First-principles data

* Mg3HgS4 in P-43m, Al on Mg's site: HSE donor level (0/+1) above Ev 2.93 eV, donor ionization energy (0/+1) 0.04 eV
* Ba2Ni2ClF7 in P21/m, (001) surface, ending in Cl over Ba, from the bulk band edges: HSE IP 7.2 eV
* zinc-blende BeSe in F-43m, neutral Se vacancy, Se-rich: r²SCAN defect formation enthalpy ΔHf 5.2 eV
* Cu2Zn0.25Mn0.75SiSe4 in Pmn21, random alloy: r²SCAN atomic volume 22 Å³/atom
* C12H8Ca2O6 in P21/c, (001) surface, ending in H2O (out of C2H2O) over CaC2H, C, 2 C (out of C2H2O) and CO2, from the bulk band edges: HSE IP 6.1 eV
* ScY3O6 in Ia-3, cubic, substitutional N on the O site: r2SCAN with HSE06 band edges (remark: further charges may be stable) triple donor level (+2/+3) above Ev 1.36 eV, triple donor level (+2/+3) below Ec 4.01 eV, transition level (0/+2) above Ev 1.56 eV, transition level (0/+2) below Ec 3.80 eV, acceptor ionization energy (-1/0) 2.38 eV, acceptor level (-1/0) below Ec 2.99 eV
* Al2Y4O9 (20-1) surface in P21/c, monoclinic, terminated by a half layer of AlO2 over a half layer of Y4O5, a half layer of AlO2 and AlO2, from the bulk band edges: HSE EA 0.9 eV
* SrSc3B4O12 (01-12) surface in R32, rhombohedral, terminated by a half layer of O over ScB, a half layer of O and O: r²SCAN isotropic surface stress f (tensile positive) 0.7 N/m
* beta-SrCN2 in R-3m, N vacancy: DD-RSH-CAM donor level (0/+1) above Ev 4.98 eV, donor ionization energy (0/+1) 0.99 eV, acceptor ionization energy (-1/0) 5.68 eV, acceptor level (-1/0) below Ec 0.29 eV
* Cr4La3SrO12 (001) surface in Cm, monoclinic, terminated by O over Cr2O2, O and La2O2 and, on the other side, terminated by SrLaO2 over O, Cr2O2 and O: r²SCAN avg. surface energy γs 1.39 J/m², mean direction-averaged surface stress (tensile positive) 1.9 N/m
* Mg2SiO4 in P-3m1, Li on Mg's site, site 3f at 0.5 0 0.5: HSE (remark: further charges may be stable) acceptor ionization energy (-1/0) 0.94 eV, acceptor level (-1/0) below Ec 5.73 eV
* CaGa4O7 in C2/c, (110) surface, ending in O over Ga and O, from the bulk band edges: r²SCAN EA 3.6 eV
* WTa2Te6 in C2/m, monoclinic: r2SCAN+rVV10 single-layer work function Φ 4.78 eV, out-of-plane distance between a layer's outermost nuclei 4.03 Å, interlayer spacing in the crystal 7.04 Å, shortest interlayer contact distance d_min 3.79 Å
* CuMg2P2O8 (001) surface in P-1, triclinic, terminated by O over O and Mg, from the bulk band edges: HSE IP 8.5 eV
* γ-Ge3N4 in Fd-3m, cubic, substitutional Ga on the Ge site, site 8a at 0.12 0.12 0.12, in equilibrium with the phases into which the crystal would decompose: r2SCAN with HSE06 band edges (remark: further charges may be stable) energy of defect formation with the Fermi level at the gap centre 0.96 eV
* rock-salt PbSe in Fm-3m, Se vacancy: HSE (remark: further charges may be stable) double donor level (+1/+2) above Ev 0.72 eV, double donor level (+1/+2) below Ec 0.00 eV, donor level (0/+1) above Ev 0.72 eV, donor ionization energy (0/+1) 0.00 eV
* ZnPdF6 in R-3, (01-12) surface, ending in F over 2 F: r²SCAN outward relaxation of surface F atoms relative to the slab center 0.07 Å
* Pb3Zr5Se (0001) surface in P63/mcm, hexagonal, terminated by Zr2Se over Zr3Pb3: r²SCAN work function Φ 3.1 eV
* Ba2Si5N8 in Pmn21, orthorhombic, Si monovacancy, site 2a at 0 0.6 0.47: r2SCAN with HSE06 band edges (remark: further charges may be stable) number of unpaired electrons (q = +2) 0.00, number of unpaired electrons (q = +1) 1, number of unpaired electrons (q = -1) 1, number of unpaired electrons (q = -3) 1, number of unpaired electrons (q = -4) 0.00
* ZnTe in F-43m, Zr on Zn's site: r2SCAN+rVV10 with HSE06 band edges (remark: further charges may be stable) zero-phonon transition energy for hole capture by the q = 0 defect 1.32 eV, relaxation energy for hole capture in charge state 0 0.16 eV, average phonon energy for hole capture in charge state 0 20 meV, S (Huang–Rhys, lower bound) for h⁺ capture at q = 0 8.0, classical barrier height Eb for nonradiative h⁺ capture at q = 0 2.11 eV, peak photon energy emitted if hole capture by the 0 charge state is radiative 1.16 eV
* CdZn3Se4 in P-43m, (110) surface, ending in CdZnSe2 over Se, from the bulk band edges: HSE EA 4.1 eV
* C16H14CuO6 in P21/c, monoclinic: r2SCAN+rVV10 area-normalized exfoliation energy 12.3 meV/Å^2, E_exf 7 meV per atom, ionization potential (IP) of the isolated layer 5.12 eV, E_vac − E_CBM (monolayer) 3.67 eV
* La2SrS2F4 in I4/mmm, tetragonal, S-on-F antisite defect: r2SCAN with HSE06 band edges zero-phonon line (ZPL) for electron capture at q = 0 1.48 eV, relaxation energy E_rel (electron capture, initial charge 0) 1.05 eV, mean phonon energy of the q → q − 1 electron-capture transition with q = 0 31 meV, lower limit on the Huang–Rhys factor for electron capture by a center of charge 0 34.1, classical barrier for electron capture by multiphonon emission at a center of charge 0 0.05 eV
* InRbCs2P2 in Ibam, orthorhombic: r2SCAN+rVV10 with HSE06 band edges n-type doping limit below the CBM -0.19 eV